Computed values

Task: estimate the r²SCAN+rVV10 result for UO2(OH)2·H2O [Pnc2] (element: H).
Answer: H EFG Vzz 3.62 10²¹ V/m², asymmetry parameter of the electric field gradient at the hydrogen site 0.08, ²H quadrupole coupling constant 0.25 MHz and highest nuclear quadrupole resonance frequency of ²H 0.193 MHz